Simulation summary

- rock-salt MgO, C(O) center, q = -2, defect density 1×10²⁰ cm⁻³, without phonon-carrier scattering: HSE06 (partly with r2SCAN force constants) + T-matrix and Boltzmann transport (remark: the same calculation in r2SCAN missed its lab check on dopants that give free carriers; the defect's scattering is probably a little low) κ_lat at 300 K with the defect modeled as a pure force-constant perturbation 46.3 W/mK
- zinc-blende GaAs, Te(As) center, q = +1, defect density 1×10²⁰ cm⁻³, without phonon-carrier scattering: r2SCAN + T-matrix and Boltzmann transport (remark: this method missed its lab check on dopants that give free carriers) phonon thermal conductivity at 300 K with the defect's mass mismatch but unchanged force constants 36.4 W/mK
- bixbyite In2O3 [Ia-3], interstitial B, charge +3, no free-carrier scattering, 1e20 defects/cm³: PBEsol (partly with r2SCAN force constants) + T-matrix and Boltzmann transport (remark: the same calculation in r2SCAN missed its lab check on dopants that give free carriers; the defect's scattering is probably a little low) κL (300 K, boundary MFP 20 nm) 2.91 W/mK, κL (300 K, boundary MFP 100 nm) 4.39 W/mK, κL (300 K, boundary MFP 1000 nm) 7.10 W/mK
- 3C-SiC, Fᵢ center, charge state +1, free-carrier scattering neglected: PBEsol (partly with r2SCAN force constants) + T-matrix and Boltzmann transport (remark: the same calculation in r2SCAN missed its lab check on dopants that give free carriers; the defect's scattering is probably a little low; may not be converged in the phonon mesh; from a small supercell, whose images affect the defect strongly; rough, as an atom is too loosely held to be harmonic) phononic thermal conductivity at 300 K with 1 × 10¹⁷ defects per cubic centimeter 482 W/mK, kL (300 K, defect conc. 1e18 cm⁻³) 476 W/mK, lattice heat conductivity for 1 × 10¹⁹ defects per cubic centimeter at 300 K 431 W/mK, phonon thermal conductivity at 300 K and a defect density of 1 × 10²⁰ cm⁻³ 281 W/mK, κ_lat(300 K) at a defect concentration of 1×10²¹ cm⁻³ 127 W/mK
- beta-Si3N4 [P63/m], S on N's site, 2c (on the threefold axis) N site, charge +1, no free-carrier scattering, 1e20 defects/cm³, averaged over directions: r2SCAN + T-matrix and Boltzmann transport (remark: this method missed its lab check on dopants that give free carriers; this method makes the pure crystal's conductivity far too high) phonon thermal conductivity at 300 K with the defect's mass mismatch but unchanged force constants 168 W/mK
- GaInZnO₄ [R3m], Sn(Ga) center, ordered approximant, 1e20 defects/cc, each with charge +1, excl. free-carrier scattering, directional avg.: HSE06 (partly with r2SCAN force constants) + T-matrix and Boltzmann transport (remark: the same calculation in r2SCAN missed its lab check on dopants that give free carriers; the defect's scattering is probably a little low; the real, disordered material conducts heat much less well) κ_lat at 300 K with the defect modeled as a pure force-constant perturbation 24.7 W/mK
- C [Fd-3m], V on C's site, charge -1, 2 unpaired electrons, no free-carrier scattering, 1e20 defects/cm³: r2SCAN + T-matrix and Boltzmann transport (remark: this method missed its lab check on dopants that give free carriers; leaves out scattering by the defect's spin or reorientation) phonon thermal conductivity at 300 K with the defect's mass mismatch but unchanged force constants 705 W/mK, κ_lat at 300 K with the defect modeled as a pure force-constant perturbation 694 W/mK
- zinc-blende AlP [F-43m], interstitial H, charge +1, no free-carrier scattering, 1e20 defects/cm³: r2SCAN + T-matrix and Boltzmann transport (remark: this method missed its lab check on dopants that give free carriers; the defect's scattering is probably a little low; rough, as an atom is too loosely held to be harmonic) lattice thermal conductivity at 300 K with defect scattering from force-constant changes only (defect mass neglected) 39.5 W/mK
- α-Ga₂O₃ [R3̄c], Mg(Ga) center, defects of charge -1 at 1×10²⁰ cm⁻³, no scattering by free electrons or holes, mean over crystal directions: r2SCAN + T-matrix and Boltzmann transport (remark: this method missed its lab check on dopants that give free carriers; the defect's scattering is probably a little low) κ_lat at 300 K with the defect modeled as a pure force-constant perturbation 16.1 W/mK
- wurtzite AlN [P63mc], Ce on Al's site, charge +1, no free-carrier scattering, 1e20 defects/cm³: r2SCAN + T-matrix and Boltzmann transport (remark: this method missed its lab check on dopants that give free carriers; the defect's scattering is probably a little low) in-plane (⊥ c) lattice thermal conductivity at 300 K 108 W/mK, κph(300 K) along c 113 W/mK
- zinc-blende InAs [F-43m], Hf on In's site, charge +1, no free-carrier scattering, 1e20 defects/cm³: PBEsol (partly with r2SCAN force constants) + T-matrix and Boltzmann transport (remark: the same calculation in r2SCAN missed its lab check on dopants that give free carriers; the defect's scattering is probably a little low; the host's gap nearly or wholly closes in this functional) κL (300 K, boundary MFP 20 nm) 2.57 W/mK, κL (300 K, boundary MFP 100 nm) 4.84 W/mK, κL (300 K, boundary MFP 1000 nm) 8.45 W/mK
- cubic BAs, Cuᵢ center, q = +1, defect density 1×10²⁰ cm⁻³, without phonon-carrier scattering: PBEsol (partly with r2SCAN force constants) + T-matrix and Boltzmann transport (remark: the same calculation in r2SCAN missed its lab check on dopants that give free carriers) lattice thermal conductivity at 300 K with defect scattering from force-constant changes only (defect mass neglected) 209 W/mK
- bromellite (BeO), Hf(Be) center, defects of charge +2 at 1×10²⁰ cm⁻³, no scattering by free electrons or holes, mean over crystal directions: PBEsol (partly with r2SCAN force constants) + T-matrix and Boltzmann transport (remark: the same calculation in r2SCAN missed its lab check on dopants that give free carriers; the defect's scattering is probably a little low; rough, as a distortion around the defect is nearly unstable) κL (300 K, boundary MFP 20 nm) 41.7 W/mK, κL (300 K, boundary MFP 100 nm) 82.6 W/mK, κL (300 K, boundary MFP 1000 nm) 112 W/mK
- cubic InP [F4̄3m], Alᵢ center, q = +3, defect density 1×10²⁰ cm⁻³, without phonon-carrier scattering: HSE06 (partly with r2SCAN force constants) + T-matrix and Boltzmann transport (remark: the same calculation in r2SCAN missed its lab check on dopants that give free carriers; the defect's scattering is probably a little low) lattice thermal conductivity at 300 K with defect scattering from force-constant changes only (defect mass neglected) 24.9 W/mK
- alpha-Al2O3 [R-3c], Ge on Al's site, charge -3, Ge relaxed off the site, no free-carrier scattering, 1e20 defects/cm³: HSE06 (partly with r2SCAN force constants) + T-matrix and Boltzmann transport (remark: the same calculation in r2SCAN missed its lab check on dopants that give free carriers; the defect's scattering is probably a little low; may not be converged in the phonon mesh) in-plane (⊥ c) lattice thermal conductivity at 300 K 21.8 W/mK, κph(300 K) along c 21.6 W/mK
- AlSb [F4̄3m], H(Sb) center, charge state -2, H relaxed off-center, resembling an interstitial–vacancy pair, free-carrier scattering neglected: HSE06 (partly with r2SCAN force constants) + T-matrix and Boltzmann transport (remark: the same calculation in r2SCAN missed its lab check on dopants that give free carriers; the defect's scattering is probably a little low; from a small supercell, whose images affect the defect strongly; rough, as an atom is too loosely held to be harmonic) phononic thermal conductivity at 300 K with 1 × 10¹⁷ defects per cubic centimeter 66.7 W/mK, kL (300 K, defect conc. 1e18 cm⁻³) 56.8 W/mK, lattice heat conductivity for 1 × 10¹⁹ defects per cubic centimeter at 300 K 30.0 W/mK, phonon thermal conductivity at 300 K and a defect density of 1 × 10²⁰ cm⁻³ 7.70 W/mK